CaTaO3 [No. 140], at the lattice parameters of SrTaO3
functional: DFT (PBEsol)
calculated VBM–CBM gap: 0.00 eV

Sr4SbAsBr2 [No. 119]
functional: r²SCAN0
calculated VBM–CBM gap: 2.59 eV

orthorhombic Bi2S3, biaxial ε_∥ = +3%, (100) plane
functional: r²SCAN+D3(BJ)
calculated VBM–CBM gap: 1.63 eV
experiment: unstrained Bi2S3 (Pnma): band gap 1.3 eV (direct)

MgCdSn4O6 [No. 6]
functional: HSE06+D3(BJ)
calculated VBM–CBM gap: 0.66 eV

Ca4SnGeSe6 [C2/m]
functional: hybrid DFT (HSE06)
calculated VBM–CBM gap: 1.76 eV

CO2 [No. 9]
functional: PBE0
calculated VBM–CBM gap: 10.16 eV

Si2CAs4 [No. 41]
functional: hybrid DFT (HSE06)
calculated VBM–CBM gap: 0.37 eV

CrMnPd6 [No. 123]
functional: DFT-LDA
calculated VBM–CBM gap: 0.00 eV